First-principles data

| compound | space group | system | functional | theoretical widest gap near the Fermi level [eV] | theoretical gap between filled and empty levels [eV] |
|---|---|---|---|---|---|
| MgCuVO4 | Cmcm | Ge_V, substitution level 1/6 | r²SCAN-L | 1.162 | 0.000 |